DFT results

Calculations on Bi₂La₈AsP₃Te₂ [C2/m, No. 12] with DFT (r2SCAN) yield a formation energy of -1.74 eV per atom.
With DFT (PBEsol), we obtain for a neutral vacant hafnium site (13-fold site) in Hf₃Co₂Si₄ [C2/m, No. 12] (27-atom supercell, referenced to the pure elements) a defect formation enthalpy ΔH_f of 3.32 eV.
With DFT (PBEsol), we obtain for AlGa₂N₂P [Imm2, No. 44] a Voigt–Reuss–Hill shear modulus of 78.42 GPa, a Young's modulus (Voigt–Reuss–Hill average) of 198.1 GPa, a polycrystalline Poisson's ratio ν (Hill average) of 0.263, a Vickers hardness (empirical model) of 11.84 GPa, a polycrystalline longitudinal elastic wave velocity v_l of 7.317 km/s and a shear sound speed (polycrystalline) of 4.147 km/s.
With DFT (r2SCAN), we obtain for Nb₄Ba₂LiNaO₁₂ [I4/mmm, No. 139] (remark: doubtful: the cell and its end members may not have kept one structure) a mixing enthalpy with respect to P4/mmm NaBaNb₂O₆ and P4/mmm LiBaNb₂O₆ of -0.275 meV per atom.